Simulation summary

* 4H-SiC (P63mc), Sc on Si's site next to interstitial F, in its lowest form at each charge: HSE06 hybrid DFT (remark: not checked against measurements) (0/-2) CTL above the VBM 1.61 eV, pressure coefficient of ε(0/-2) − EV -5 meV/GPa, pressure derivative of the (0/-2) level depth below the conduction-band minimum 8 meV/GPa
* beta-silicon nitride, C at the Si position (C_Si), spin magnetic moments of 0 and 1 μB in charge states -2 and -3, respectively: r2SCAN meta-GGA (remark: one charge is never the lowest (negative U); this method missed its lab check) (-2/-3) CTL above the VBM 4.62 eV, (-2/-3) CTL below the CBM 0.37 eV
* monoclinic gallium oxide, defect pair of an O self-interstitial and a H interstitial defect (O_i–H_i), spin magnetic moments of 1 and 0 μB in charge states +2 and +1, respectively: DD-r2SCAN (remark: the pair isn't bound at some charges) (+2/+1) CTL above the VBM 1.54 eV, (+2/+1) CTL below the CBM 4.01 eV
* α-alumina (R-3c, No. 167), defect pair of a Cu interstitial defect and C at the O position (Cu_i–C_O), lowest-energy configuration for each charge state: HSE06 hybrid DFT (remark: the spin is unsure; not checked against measurements) (+1/0) CTL above the VBM 3.59 eV, pressure coefficient of ε(+1/0) − EV 5 meV/GPa, pressure derivative of the (+1/0) level depth below the conduction-band minimum 46 meV/GPa
* cubic yttrium oxide (Ia-3, No. 206), Bi at the Y position (Bi_Y), 6-fold O-coordinated Y site, mean distance 2.28 Å, total magnetic moment 0 μB for q = -2 and 1 μB for q = -3, metastable configuration for q = -3: r2SCAN meta-GGA (remark: one charge is never the lowest (negative U); one charge would lose its carrier to a band; the host itself traps this carrier about as well; this method missed its lab check) (-2/-3) CTL above the VBM 4.89 eV, (-2/-3) CTL below the CBM -0.22 eV
* monoclinic ZrO2 (P21/c), As on Zr's site, net spin 0 μB at charge +1 and 1 μB at charge 0: HSE06 hybrid DFT (remark: one charge is never the lowest (negative U)) (+1/0) CTL above the VBM 2.85 eV, (+1/0) CTL below the CBM 2.44 eV
* zinc-blende ZnS (F-43m), substitutional K impurity at the Zn site: DD-RSH-CAM (remark: this method missed its lab check) (+1/-1) CTL above the VBM 1.12 eV, (+1/-1) CTL below the CBM 2.97 eV
* wurtzite AlN (P63mc), C on N's site next to S on N's site, in its lowest form at each charge: HSE06 hybrid DFT (remark: its two charges lie on unlike sites or axes; not checked against measurements) (+1/0) CTL above the VBM 1.34 eV, pressure coefficient of ε(+1/0) − EV 3 meV/GPa, pressure derivative of the (+1/0) level depth below the conduction-band minimum 41 meV/GPa